Simulation summary

amorphous SiO2 surface bearing 4.1 OH groups per nm², reaction O-H* + Hf(OtBu)4 → O-Hf(OtBu)3* + tBuOH (Hf(OtBu)4 = tetrakis(tert-butoxo)hafnium) at a full inhibitor layer of trimethoxy(propyl)silane (bound by Si(nPr)(OMe)3 + H* → SiC5H13O2* + CH4O; 2.8 per nm²), less one molecule per cell,, 1.45 nm² surface unit cell, gas-phase pressure of 10 Pa by transition-state theory on HSE06-D3(BJ)//r²SCAN+rVV10 (remark: not checked against measurements; crowded by its periodic images; one patch of a glass that a learned potential made; the slab has a lower form; with estimated vibrations) → log10(r_net / s⁻¹) per site at 150 °C, competing reactions neglected -19.4, log10(r_net / s⁻¹) per site at 250 °C, competing reactions neglected -17.4, log10(r_net / s⁻¹) per site at 350 °C, competing reactions neglected -16.1
amorphous In-Zn oxide (In:Zn = 1:1), In atom (neighbours O at 2.08, 2.11, 2.16, 2.21, 2.23 and 2.51 Å; nearest metal Zn at 3.00 Å; 3.27 Å from the defect) at interstitial H (charge 0; as H on metal; nearest metals Zn at 1.8 Å, Zn at 1.8 Å, In at 2.9 Å, In at 3.0 Å and Zn at 3.2 Å) by HSE06 on r²SCAN geometries (remark: a learned potential made the glass; the structure isn't a minimum in HSE06; this form is never the stable one in HSE06) → atomic s spin population ρ_s in the PAW sphere -0.002 electrons, p spin population ρ_p inside the atom's PAW sphere -0.002 electrons, net spin of d character in the atom's projector augmented-wave sphere 0.000 electrons
amorphous In-Ga-Zn oxide (In:Ga:Zn = 3:1:2), Ga atom (bonded to 4 O; to 5 O without the defect; 2.25 Å from the defect) at an O vacancy holding two H (charge +2; as one H on metal and a hydroxyl; the missing O was bonded to 2 In, 1 Ga and 1 Zn; nearest metals In at 2.0 Å, In at 2.2 Å, Ga at 2.2 Å, Zn at 2.9 Å and Ga at 3.4 Å) by LAK on r²SCAN geometries (remark: such values missed their lab check; a learned potential made the glass) → C_Q(⁷¹Ga) 11.9 MHz
β-silicon nitride (space group P6_3/m, hexagonal), substitutional P on the Si site (P_{Si}), charge -2, spin 1/2, about C1 symmetry, nucleus: N with 2 Si at 1.73 Å and 1 P at 1.76 Å, 1.76 Å from the atom with the most spin by DD-PBE0 on HSE06 geometries (remark: this charge is never the stable one) → a_iso(¹⁴N) 1.03 MHz, dipolar hyperfine coupling T of ¹⁴N (A∥ = A_iso + 2T) 2.60 MHz, C_Q(¹⁴N) -2.96 MHz, spin density integrated over the atom's Voronoi cell 0.057 electrons
gas-phase reaction Ni(CO)3(OH2) → Ni(CO)2(OH2) + CO by CCSD(T)//PBE0-D3(BJ) → ΔH_diss(298 K) of the bond 112.2 kJ/mol
amorphous InGaZnO_x (In/Ga/Zn molar ratio 2/1/2), Zn atom (bonded to 4 O; 3.51 Å from the defect) at an O vacancy (charge 0; the missing O was bonded to 2 In and 2 Zn; nearest metals Zn at 1.6 Å, Zn at 1.7 Å, In at 1.9 Å, In at 2.6 Å and Ga at 3.4 Å) by LAK on r²SCAN geometries (remark: such values missed their lab check; a learned potential made the glass) → ⁶⁷Zn quadrupole coupling constant (C_Q) 17.7 MHz
CH2CCHCH adsorbed on Ru(10-15) by optB88-vdW//rev-vdW-DF2 (remark: the same calculation in rev-vdW-DF2 missed its lab check) → ΔE_f [CH4(g)/H2(g) reference] 2.94 eV
W (110), bare, MoCl5 adsorbed on a full inhibitor layer of trimethoxy(phenyl)silane (bound by SiPh(OMe)3 → SiC9H13O3* + ½ H2; 1.3 per nm²), less one molecule per cell,, cell footprint 1.48 nm² by rev-vdW-DF2//r²SCAN+rVV10 (remark: not checked against measurements) → molecular ΔE_ads (negative for binding) -6.26 eV
gas-phase dissociative ionization e⁻ + i-C3F7 → CF3CF + CF3⁺ + 2 e⁻, parent molecule: heptafluoroisopropyl radical by ωB97M-V//ωB97X-D3(BJ) (remark: not checked against measurements) → thermochemical threshold at 0 K 12.64 eV
amorphous InGaZnO4 (cooled at 270 K/ps), Zn atom (bonded to 4 O; 3.52 Å from the defect) at an O vacancy holding one H (charge +1; as H on metal; the missing O was bonded to 1 In and 3 Zn; nearest metals Zn at 1.9 Å, Zn at 2.3 Å, In at 2.6 Å, Zn at 2.9 Å and Ga at 3.2 Å) by r2SCAN meta-GGA (remark: such values missed their lab check; a learned potential made the glass; includes a lasting rearrangement of the glass) → ⁶⁷Zn quadrupole coupling constant (C_Q) -9.1 MHz, asymmetry parameter of the nuclear quadrupole interaction 0.29
the reaction Ti(N(CH3)2)* + H* → Ti* + HN(CH3)2* on Si-terminated C49-TiSi2(021) (axes a < c < b) by harmonic transition-state theory on r²SCAN+rVV10//rev-vdW-DF2 (remark: the same calculation in rev-vdW-DF2 missed its lab check on barriers) → log₁₀(k_1/s⁻¹), forward step, per site with θ = 1 for each adsorbed reactant, T = 200 °C -10.6, log₁₀(k_1/s⁻¹), forward step, per site with θ = 1 for each adsorbed reactant, T = 300 °C -6.7, log₁₀(k_1/s⁻¹), forward step, per site with θ = 1 for each adsorbed reactant, T = 400 °C -4.0, log10 k_b (s⁻¹ per site, unit coverages) at 300 °C 2.6
gaseous NiF(dmamp), name: (1-dimethylamino-2-methyl-2-propoxo)fluoronickel by ωB97M-V//ωB97X-D3(BJ) (remark: not checked against measurements; the double hybrid and the other functionals disagree) → electron affinity at the fixed neutral geometry 0.48 eV
(100)-oriented β-ZrF4 surface, ligand transfer F* + Al(CH3)3 → CH3* + AlF(CH3)2, which hands CH3 to a top Zr atom (originally bonded to 6 F), simulation cell with a 1.54 nm² cross-section parallel to the surface by transition-state theory on ωB97M-V//r²SCAN+rVV10 (remark: r2SCAN+rVV10 missed its lab check on barriers; a higher saddle may lie on the way; a lower path may exist; the products lie above the transition state) → log10 of the first-order rate constant in s⁻¹ for reaction of the adsorbed reactant at 150 °C 11.9
scission of the Si-N bond of Si(NHSiH3)3-NH2 (a Si3N4 model cluster) by H2F3⁻ in aqueous solution, 3 extra explicit H2O, [etchant] = 1 M, associative pathway by ωB97M-V/SMD//B3LYP-D4 (remark: this method missed its lab check; ωB97M-V's Si-N barriers are far below those from measured etch rates) → largest free energy barrier at 25 °C measured from the reactants or any preceding minimum 24.3 kJ/mol, log10(k_Eyring/s⁻¹) per bond at 25 °C with 1 mol/L etchant 8.5
AlH(CH3)2 adsorbed on the Al-terminated (001) face of θ-CuAl2 after copper preadsorption to 21.9 atoms per nm², 1.46 nm² of surface per periodic cell by r²SCAN+rVV10//rev-vdW-DF2 (remark: the same calculation in rev-vdW-DF2 missed its lab check on clean surfaces; the surface itself rearranges; the layer rearranges into a lower form than its reference; it may split as it lands; the layer has a lower arrangement that the search missed; the layer is metastable) → ΔE_ads (negative for stable adsorption) -3.01 eV, change in adsorption energy relative to the clean surface (positive = weaker binding) -1.30 eV
YAl3N4 (space group Cm, monoclinic), substitutional Zr on the Al site (Zr_{Al}), alloy with ordered site occupancy, 2a crystallographic site with 4 adjacent nitrogen atoms, 1.95 Å away on average by r2SCAN meta-GGA → shortest Zr–N bond length, q = +1 2.03 Å, off-centre displacement of the Zr atom at charge +1 0.18 Å
Si(100)-(2×1), with one H on each dimer atom, etch step (*Si)2(*SiH)Si(OH) + HF(g) → (*Si)2SiF(OH) + *SiH2 (HF breaking the Si-Si dimer bond), 1.18 nm² cell by ωB97M-V//r²SCAN+rVV10 (remark: r2SCAN+rVV10 missed its lab check on barriers) → activation energy from the adsorbed state 1.75 eV, transition-state energy relative to the separated reactants 1.23 eV, reverse activation barrier, E_a,rev 2.89 eV
HfO2 in the monoclinic P21/c phase, in-plane lattice fixed to the polar phase's (011) plane at +1% biaxial strain, most stable orientation of this phase by r2SCAN meta-GGA (remark: not checked against measurements) → smallest pseudocubic lattice constant 5.001 Å, b_pc (a_pc ≤ b_pc ≤ c_pc) 5.220 Å, longest pseudocubic lattice parameter 5.299 Å
acidic Ga–P hydrolysis (cluster: Ga(OH)2(H2O)-PH2, model for: GaP, etchant: aq. H3O⁺), hydrolytic pathway, 1 M etchant, 4 added explicit waters by ωB97M-V/SMD//B3LYP-D4 (remark: this method missed its lab check; the change with temperature is unreliable; the metal has fewer neighbors than in many solids, so may react far more easily than its film; the metal may hold too few waters; ωB97M-V's barriers on metals are below measured ones) → largest free energy barrier at 80 °C measured from the reactants or any preceding minimum 71.2 kJ/mol, log10(k_Eyring/s⁻¹) per bond at 80 °C with 1 mol/L etchant 2.3, largest free energy barrier at 160 °C measured from the reactants or any preceding minimum 76.6 kJ/mol, log10(k_Eyring/s⁻¹) per bond at 160 °C with 1 mol/L etchant 3.7
titanium-doped Hf0.5Zr0.5O2 in the polar Pca2_1 phase, Ti on 6.25% of cation sites, (001) film, equibiaxial strain 0%, one SQS realization, cell contents Hf15Zr15Ti2O64 by DFT (PBEsol) (remark: not checked against measurements) → mean static dielectric constant at fixed strain 26.7, through-thickness static dielectric constant at fixed strain 27.3, mean optical dielectric constant 5.47, ε_a at fixed strain (static, long axis) 23.2, ε_22(0), electronic plus ionic, at fixed strain 29.7, static dielectric constant parallel to the polarization axis c at constant strain 27.3
4H-silicon carbide, C-Cl pair (C_{Si}–Cl_{C}), 4H polytype, charge +1, on the C site with 4 Si at 1.88 to 1.90 Å and the Si site with 4 C at 1.88 to 1.89 Å, atom: C with 3 C at 1.61 to 1.62 Å, part of the defect by HSE06 ΔSCF on r²SCAN geometries (remark: such values missed their lab check) → ΔE_B(C 1s) relative to the perfect-crystal C site average 1.48 eV
wurtzite AlN with Zn on 4.17% of the cation sites and V on 2.08% of the cation sites, stress-free, one quasi-random Al45Zn2VN48 cell, lowest unconstrained path found for polarization reversal in 48 formula units by r2SCAN meta-GGA (remark: not checked against measurements) → energy barrier for polarization reversal 87.0 meV per formula unit
wurtzite GaN with Zn on 16.7% of the cation sites and Ti on 16.7% of the cation sites, stress-free, one quasi-random Ga32Zn8Ti8N48 cell, uniform polarization reversal through the layered hexagonal structure by r2SCAN meta-GGA (remark: the same calculation in r2SCAN+rVV10 missed its lab check; real films switch at far lower fields) → intrinsic E_c from the steepest slope of the path (forward) 29.0 MV/cm, E_c (intrinsic, max. path slope, backward) 29.3 MV/cm
α-alumina (space group R-3c, rhombohedral), vacancy-mediated Ge diffusion on the Al sublattice, path: the lowest for long-range travel within one plane, charge -2 by HSE06 hybrid DFT (remark: not checked against measurements) → migration energy ΔE_m 2.31 eV